HSE06-D3(BJ)//r²SCAN+rVV10 with a ωB97M-V cluster correction run on low-cristobalite SiO2(101) with 4.9 Si–CH3 per square nanometre, etch step (*O)3Si(CH3) + HF(g) → (*O)2SiF(CH3) + *OH (HF breaking the Si-O back bond), 1.63 nm² surface cell (remark: not checked against measurements) finished: adsorption energy E_ads before reaction (negative = exothermic) = -0.39 eV, E(product) − E(separated reactants) = 0.59 eV